Calculated properties

| formula | case | functional | remark | +2/0 trap level above the valence band edge of amorphous La2O3 [eV] |
|---|---|---|---|---|
| oxygen vacancy near the a-La2O3/a-SiO2 interface | 6.0 Å deep in the a-SiO2 layer measured from interface 1, bonded to 2 Si | HISS | one site in one model; the same calculation in HSE06 missed its lab check | 0.72 |